Computed values

PBE0-D3(BJ)//ωB97X-D3(BJ) run on MoO2Cl2 + HCHO → Mo(HCOO)(OH)Cl2 (addition, gas phase) (remark: not checked against measurements) finished: ΔHTS (298 K, singlet, step 1 of 2, vs. separated reactants) = 60.8 kJ/mol
CCSD(T)//ωB97X-D3(BJ) run on ligand redistribution MoOCl3(g) + BH3(g) → MoH(O)Cl2(g) + BH2Cl(g) (remark: not checked against measurements; its basis overbinds saddles with such heavy atoms, so the barrier is probably too low) finished: transition-state enthalpy at 298 K (relative to the separated reactants, doublet path, step 2 of 2) = -66.0 kJ/mol
ωB97M-V//ωB97X-D3(BJ) (ωB97X-V for some structures) run on gas-phase reaction WCl5 + Si(NH2)4 → W(NHSi(NH2)3)Cl4 + HCl, second reactant: a molecular model of an amino group; surface modeled: silicon nitride (remark: not checked against measurements; another of the model's groups binds in the highest saddle, which may lie too low; a far lower saddle may exist; strong spin-orbit coupling is left out) finished: transition-state enthalpy at 298 K (relative to the separated reactants, doublet path, step 1 of 2) = -22.6 kJ/mol
CCSD(T)//ωB97X-D3(BJ) run on ligand redistribution TiF4(g) + BCl3(g) → TiClF3(g) + BCl2F(g) (remark: not checked against measurements; part of the path wasn't followed, so the barrier may be higher; its basis overbinds saddles with such heavy atoms, so the barrier is probably too low) finished: 298 K enthalpy of the transition structure on the singlet PES relative to infinitely separated reactants = 12.6 kJ/mol
PW6B95-D3(BJ)//ωB97X-D3(BJ) run on protonolysis reaction TiBr4(g) + N2H4(g) → Ti(NH2NH)Br3(g) + HBr(g) (remark: the same calculation in ωB97M-V missed its lab check on activation energies; one step's saddle wasn't found in DFT) finished: ΔHTS (298 K, singlet, step 2 of 2, vs. separated reactants) = -7.0 kJ/mol
r2SCAN-D4//ωB97X-D3(BJ) (ωB97X-V for some structures) run on the gas-phase ligand exchange MoF6 + AlCl3 → MoClF5 + AlCl2F (remark: not checked against measurements) finished: ΔHTS (298 K, singlet, step 1 of 2, vs. separated reactants) = -26.8 kJ/mol
r2SCAN-D4//ωB97X-D3(BJ) run on oxidative addition reaction RuCl4 + H2 → RuH2Cl4 in the gas phase (remark: the same calculation in ωB97M-V missed its lab check on activation energies; a ground state's spin is unsure; spin-contaminated; part of the path wasn't followed, so the barrier may be higher; a far lower saddle may exist) finished: 298 K enthalpy of the transition structure on the singlet PES relative to infinitely separated reactants = 78.7 kJ/mol
r2SCAN-D4//ωB97X-D3(BJ) run on gas-phase ligand exchange Rh(C2H4)2(acac) + AlH3 → RhH(C2H4)2 + AlH2(acac), acac: acetylacetonate (remark: not checked against measurements) finished: ΔHTS (298 K, singlet, step 2 of 2, vs. separated reactants) = -156.1 kJ/mol
ωB97M-V//ωB97X-D3(BJ) run on the gas-phase ligand exchange RhCl(PF3)2 + SiH2Cl2 → RhH(PF3)2 + SiHCl3 (remark: not checked against measurements) finished: ΔHTS (298 K, singlet, step 2 of 2, vs. separated reactants) = -54.3 kJ/mol
ωB97M-V//ωB97X-D3(BJ) run on ligand redistribution WCl6(g) + AlH3(g) → WHCl5(g) + AlH2Cl(g) (remark: not checked against measurements; part of the path wasn't followed, so the barrier may be higher) finished: 298 K enthalpy of the transition structure on the singlet PES relative to infinitely separated reactants = 9.9 kJ/mol
r2SCAN-D4//ωB97X-D3(BJ) run on ligand redistribution TiBr4(g) + BCl3(g) → TiBr3Cl(g) + BBrCl2(g) (remark: not checked against measurements) finished: ΔHTS (298 K, singlet, step 2 of 2, vs. separated reactants) = 48.5 kJ/mol
PW6B95-D3(BJ)//ωB97X-D3(BJ) run on gas-phase ligand exchange Pt(MeCp)(CH3)3 + AlCl3 → Pt(CH3)3Cl + Al(MeCp)Cl2 (remark: not checked against measurements) finished: ΔHTS (298 K, singlet, step 1 of 2, vs. separated reactants) = -33.3 kJ/mol
PBE0-D3(BJ)//ωB97X-D3(BJ) run on gas-phase ligand exchange ScCp3 + Al(CH3)3 → Sc(CH3)Cp2 + Al(CH3)2Cp (remark: not checked against measurements) finished: ΔHTS (298 K, singlet, step 1 of 2, vs. separated reactants) = -6.0 kJ/mol
CCSD(T)//ωB97X-D3(BJ) run on ligand redistribution Al(C2H5)3(g) + AlH3(g) → AlH(C2H5)2(g) + AlH2(C2H5)(g) (remark: not checked against measurements) finished: ΔHTS (298 K, singlet, step 2 of 2, vs. separated reactants) = -57.5 kJ/mol
PW6B95-D3(BJ)//ωB97X-D3(BJ) run on the gas-phase ligand exchange Ru(EtCp)2 + Al(CH3)3 → Ru(EtCp)(CH3) + Al(EtCp)(CH3)2 (remark: not checked against measurements) finished: ΔHTS (298 K, singlet, step 2 of 2, vs. separated reactants) = 193.9 kJ/mol
r2SCAN-D4//ωB97X-D3(BJ) run on gas-phase ligand exchange CoCp2 + AlH3 → CoHCp + AlH2Cp (remark: not checked against measurements; one step's saddle wasn't found in DFT) finished: transition-state enthalpy at 298 K (relative to the separated reactants, doublet path, step 1 of 2) = 18.3 kJ/mol
ωB97M-V//ωB97X-D3(BJ) run on oxidative addition reaction RhCl3 + SiH4 → RhH(SiH3)Cl3 in the gas phase (remark: this method missed its lab check on activation energies; a ground state's spin is unsure) finished: ΔHTS (298 K, singlet, step 1 of 2, vs. separated reactants) = -50.3 kJ/mol
PBE0-D3(BJ)//ωB97X-D3(BJ) run on gas-phase reaction C6H5NH2 + SiCl(OSiH3)3 → HCl + Si(OSiH3)3(NHC6H5), second reactant: a molecular model of a chloride; surface modeled: silica (remark: not checked against measurements) finished: ΔHTS (298 K, singlet, step 1 of 2, vs. separated reactants) = 34.6 kJ/mol
PBE0-D3(BJ)//ωB97X-D3(BJ) run on gas-phase protolysis Pt(MeCp)(CH3)3 + HCOOH → Pt(HCOO)(MeCp)(CH3)2 + CH4 (remark: the same calculation in ωB97M-V missed its lab check on activation energies) finished: ΔHTS (298 K, singlet, step 1 of 2, vs. separated reactants) = 134.5 kJ/mol
r2SCAN-D4//ωB97X-D3(BJ) run on ligand redistribution Ni(CH2CHCH2)2(g) + AlCl3(g) → Ni(CH2CHCH2)Cl(g) + Al(CH2CHCH2)Cl2(g) (remark: not checked against measurements; a lower saddle may exist) finished: ΔHTS (298 K, singlet, step 1 of 2, vs. separated reactants) = -35.3 kJ/mol
PBE0-D3(BJ)//ωB97X-D3(BJ) run on gas-phase ligand exchange Ir(acac)(CO)2 + AlCl3 → IrCl(CO)2 + Al(acac)Cl2, acac: acetylacetonate (remark: not checked against measurements) finished: ΔHTS (298 K, singlet, step 1 of 2, vs. separated reactants) = -82.3 kJ/mol
PBE0-D3(BJ)//ωB97X-D3(BJ) run on gas-phase ligand exchange Ir(Me-amd)(CO)2 + BH3 → IrH(CO)2 + BH2N(C(CH3)(NCH3))(CH3), Me-amd: N,N'-dimethylacetamidinate (remark: not checked against measurements) finished: ΔHTS (298 K, singlet, step 1 of 2, vs. separated reactants) = -108.8 kJ/mol
ωB97M-V//ωB97X-D3(BJ) run on gas-phase protolysis Ni(acac)2 + N2H4 → Ni(NH2NH)(acac) + Hacac, Hacac: acetylacetone (enol), acac: acetylacetonate (remark: this method missed its lab check on activation energies; a ground state's spin is unsure; spin-contaminated) finished: ΔHTS (298 K, singlet, step 1 of 2, vs. separated reactants) = 61.3 kJ/mol
PW6B95-D3(BJ)//ωB97X-D3(BJ) run on oxygen atom transfer between PtCl2(CO) and N2O to give PtOCl2(CO) and N2 in the gas phase (remark: the same calculation in ωB97M-V missed its lab check on activation energies; a run didn't converge; strong spin-orbit coupling is left out) finished: enthalpy of the transition state at 298 K relative to the separated reactants for step 2 of 2 on the triplet pathway = 183.8 kJ/mol